Simulation summary

Q: What does PBE give for PdCoSi₂ (Pmc2₁, #26)?
A: The density of states within about 0.2 eV of the Fermi level is 0.297 states/eV per atom.